| formula | symmetry | case | method | remark | maximum atom-resolved spin moment [μ_B] |
|---|---|---|---|---|---|
| RuMnCl6 | - | sheet | DFT-PBEsol | doubtful | 3.524 |
| PdNiAg$_2$ | Pmmm, #47 | moments aligned ferromagnetically | DFT-PBE | - | 0.486 |